DFT results

Compound; Case; Method; Remark; Bond-averaged Br-Si ICOHP for added Br atoms with Si coordination number 1 [eV]; Mean ICOBI per Br–Si bond, added Br with 1 Si neighbours
4H-SiC(000-1):H (1 ML H on the top C layer) after substitution of 12.2 H nm⁻² by Br; 0.98 nm² supercell; r2SCAN+rVV10; "a rebuilt layer, which a real surface needn't reach; from a provisional projection; on the hexagonally stacked one of this polytype's two terraces"; -7.31; 0.96
initially clean Si(111)-(2×2) adatom–rest-atom surface after adsorption of 3.9 Br atoms per nm²; 1.53 nm² supercell; r2SCAN+rVV10; from a provisional projection; -6.22; 0.90